DFT results

Task: estimate the r2SCAN+rVV10 result for ZrBaAsPO8 in No. 8 (remark: doubtful: it includes the strain energy of another functional's geometry).
Answer: ΔE_mix vs. C2/m BaZrAs2O8 and C2/m BaZrP2O8 3.530 meV per atom